Computed values

amorphous B0.56Al0.44O0.766N0.49 was studied in r2SCAN meta-GGA (remark: a learned potential made the glass), where its dielectric constant κ (static) equals 6.82.

Within r2SCAN meta-GGA, glassy Si₀.₆₆Al₀.₂₂B₀.₁₂O₀.₇N₀.₇₆ (remark: a learned potential made the glass) is found to have a dielectric constant κ (static) of 7.05.

amorphous Hf0.57Al0.26Ba0.17O1.48N0.146 was studied in r2SCAN meta-GGA (remark: a learned potential made the glass), where its dielectric constant κ (static) equals 14.8.

Within r2SCAN meta-GGA, amorphous Zr54Sr40Sc6 oxynitride with 20% N (remark: a learned potential made the glass) is found to have a dielectric constant κ (static) of 18.3.

amorphous HfO2–ZrO2 (94 mol% HfO2, 6 mol% ZrO2) was studied in r2SCAN meta-GGA (remark: a learned potential made the glass), where its dielectric constant κ (static) equals 19.7.

Within r2SCAN meta-GGA, amorphous (La2O3)0.307(Sc2O3)0.268(HfO2)0.425 (remark: a learned potential made the glass) is found to have a dielectric constant κ (static) of 24.2.

amorphous Ge34As21Se45 (at.%) was studied in r2SCAN meta-GGA (remark: a learned potential made the glass), where its dielectric constant κ (static) equals 13.1.

amorphous (SnO2)0.693(In2O3)0.209(Ga2O3)0.098 was studied in r2SCAN meta-GGA (remark: a learned potential made the glass), where its dielectric constant κ (static) equals 14.3.

amorphous (Al2O3)0.418(SrO)0.312(SiO2)0.27 was studied in r2SCAN meta-GGA (remark: a learned potential made the glass), where its dielectric constant κ (static) equals 8.57.

Within r2SCAN meta-GGA, amorphous (Y2O3)0.538(BaO)0.462 (remark: a learned potential made the glass) is found to have a dielectric constant κ (static) of 17.0.

Within r2SCAN meta-GGA, amorphous (ZnO)0.6(GeO2)0.2(SnO2)0.2 (remark: a learned potential made the glass) is found to have a dielectric constant κ (static) of 12.3.

amorphous (HfO2)0.58(SrO)0.42 was studied in r2SCAN meta-GGA (remark: a learned potential made the glass), where its dielectric constant κ (static) equals 15.2.

Within r2SCAN meta-GGA, amorphous (SiO2)0.442(GeO2)0.395(Al2O3)0.163 (remark: a learned potential made the glass) is found to have a dielectric constant κ (static) of 5.05.

Within r2SCAN meta-GGA, amorphous Si50Na23P21Al6 oxide (remark: a learned potential made the glass) is found to have a dielectric constant κ (static) of 4.99.

Within r2SCAN meta-GGA, amorphous (SiO2)0.33(SrO)0.307(B2O3)0.136(TiO2)0.227 (remark: a learned potential made the glass) is found to have a dielectric constant κ (static) of 9.09.

amorphous Si0.65B0.27La0.08O1.238N0.391 was studied in r2SCAN meta-GGA (remark: a learned potential made the glass), where its dielectric constant κ (static) equals 6.38.